Formula, Case, Theory, Remark, Result
amorphous SiO2 with 4.1 OH per nm², "reaction O-H* + SiH(NMe2)3 → O-SiH(NMe2)2* + HNMe2 (SiH(NMe2)3 = tris(dimethylamino)silane) at a full inhibitor layer of (dimethylamino)trimethylsilane (bound by SiMe3(NMe2) + H* → SiC3H9* + C2H7N; 2.8 per nm²), 1.45 nm² cell, gas at 10 Pa", transition-state theory on HSE06-D3(BJ)//r2SCAN+rVV10, not checked against measurements; a higher saddle may lie on the way; an unconfirmed saddle; one patch of a glass that a learned potential made; the slab has a lower form; with estimated vibrations, Arrhenius activation energy of the reaction from the adsorbed state (250 °C) 2.37 eV; log10 of the rate constant of the reaction from the adsorbed state in s⁻¹ (250 °C) -11.9; log10 of the reaction probability per collision (250 °C) -24.9
clean C54-TiSi2(001), "reaction HfCp2Me2 → Hf(C5H5)Me2* + C5H5* (HfCp2Me2 = bis(cyclopentadienyl)dimethylhafnium), 1.57 nm² periodic slab, gas held at 10 Pa", transition-state theory on rev-vdW-DF2//r2SCAN+rVV10, "this method missed its lab check on sticking probabilities; a lower, reacted state exists; other bonds change too; the saddle may be that of another motion; the slab has a lower form", "Arrhenius activation energy of the reaction from the adsorbed state (250 °C) 0.24 eV; log10 of the rate constant of the reaction from the adsorbed state in s⁻¹ (250 °C) 8.5; log10 of the reverse rate constant in s⁻¹ (250 °C) -1.1; log10 of the forward rate per site in s⁻¹, ignoring the reverse reaction (250 °C) 4.1"
bare Ru(0001), "reaction Hf(NEtMe)4 → C12H31HfN4* + H* (by C-H scission; Hf(NEtMe)4 = tetrakis(ethylmethylamido)hafnium) at a full inhibitor layer of 3-hexyne (bound by hexyne → C6H9* + ½ H2; 3.2 per nm²), less one molecule per cell,, 1.57 nm² cell, gas at 10 Pa", transition-state theory on optB88-vdW//r2SCAN+rVV10, not checked against measurements; an unconfirmed saddle; with estimated vibrations, Arrhenius activation energy of the reaction from the adsorbed state (250 °C) 0.80 eV; log10 of the rate constant of the reaction from the adsorbed state in s⁻¹ (250 °C) 2.1; log10 of the reaction probability per collision (250 °C) -10.5
"Si(100)-(2×1), with one H on each dimer atom", "reaction Si-H* + Si2Cl6 → Si-Cl* + SiH(SiCl3)Cl2, 1.18 nm² cell, gas at 10 Pa", transition-state theory on rev-vdW-DF2//r2SCAN+rVV10, this method missed its lab check on sticking probabilities, Arrhenius activation energy of the reaction from the adsorbed state (250 °C) 1.35 eV; log10 of the rate constant of the reaction from the adsorbed state in s⁻¹ (250 °C) -0.3; log10 of the reverse rate constant in s⁻¹ (250 °C) 0.2; log10 of the reaction probability per collision (250 °C) -14.1
W(110) (clean surface), "reaction MoCl5 → MoCl4* + Cl* at a full inhibitor layer of 1,2,4-triazole (bound by triazole → C2H3N3*; 2.7 per nm²), less one molecule per cell,, 1.48 nm² periodic slab, gas held at 10 Pa", transition-state theory on r2SCAN+rVV10, not checked against measurements; with estimated vibrations, "Arrhenius activation energy of the reaction from the adsorbed state (400 °C) 0.27 eV; log10 of the prefactor of the reaction from the adsorbed state in s⁻¹ (400 °C) 13.2; log10 of the rate constant of the reaction from the adsorbed state in s⁻¹ (400 °C) 11.2; log10 of the reverse rate constant in s⁻¹ (400 °C) 11.8; log10 of the forward rate per site in s⁻¹, ignoring the reverse reaction (400 °C) 4.1"
β-Si3N4(0001) surface terminated with 6.0 OH nm⁻² and 6.0 NH nm⁻², "reaction O-H* + HfCp(OMe)3 → O-Hf(C5H5)(OMe)2* + MeOH (HfCp(OMe)3 = (cyclopentadienyl)trimethoxohafnium), 1.50 nm² periodic slab, gas held at 10 Pa", transition-state theory on ωB97M-V//r2SCAN+rVV10, r2SCAN+rVV10 missed its lab check on sticking probabilities; the slab has a lower form, Arrhenius activation energy of the reaction from the adsorbed state (250 °C) 0.27 eV; log10 of the rate constant of the reaction from the adsorbed state in s⁻¹ (250 °C) 10.5; log10 of the reverse rate constant in s⁻¹ (250 °C) 6.1; log10 of the reaction probability per collision (250 °C) -0.1
bare Mo(110), "reaction Hf(NMe2)4 → C8H23HfN4* + H* (by C-H scission; Hf(NMe2)4 = tetrakis(dimethylamido)hafnium) at a full inhibitor layer of aniline (bound by aniline → C6H6N* + ½ H2; 2.6 per nm²), less one molecule per cell,, 1.54 nm² cell, gas at 10 Pa", transition-state theory on rev-vdW-DF2//r2SCAN+rVV10, not checked against measurements; with estimated vibrations, Arrhenius activation energy of the reaction from the adsorbed state (250 °C) 0.26 eV; log10 of the rate constant of the reaction from the adsorbed state in s⁻¹ (250 °C) 6.6; log10 of the reverse rate constant in s⁻¹ (250 °C) 2.0; log10 of the reaction probability per collision (250 °C) -5.2
clean TiN(100), "reaction [C2H3O2]* + Mo(C6H6)2 → [C2H3O2]Mo(C6H6)* + C6H6 at a full inhibitor layer of acetic acid (bound by AcOH → C2H3O2* + ½ H2; 5.6 per nm²), less one molecule per cell,, 1.78 nm² periodic slab, gas held at 10 Pa", transition-state theory on r2SCAN+rVV10, "not checked against measurements; from a constrained structure, not a true saddle; with estimated vibrations", Arrhenius activation energy of the reaction from the adsorbed state (250 °C) 3.59 eV; log10 of the prefactor of the reaction from the adsorbed state in s⁻¹ (250 °C) 12.7; log10 of the rate constant of the reaction from the adsorbed state in s⁻¹ (250 °C) -21.8